DFT results

According to rev-vdW-DF2, Hf2ZrSnSeS7 [P1] has an excess enthalpy over a mechanical mixture of C2/m Hf₂ZrSnSe₈ and C2/m Hf₂ZrSnS₈ of -2.781 meV per atom.